Computed values

Q: What does LDA give for neutral antisite Y on the La sublattice (YLa) (site 2 of 3) in hexagonal La3YO6 (P-6m2, no. 187) (30-atom cell, μ_i = μ_i(pure element)) (remark: doubtful: it includes the strain energy of another functional's geometry)?
A: The defect formation energy is 0.07 eV.

Q: What does r2SCAN give for the (11-20) surface of RbCaCl3 (R3c) (15.1 Å film)?
A: The specific surface energy is 0.30 J/m².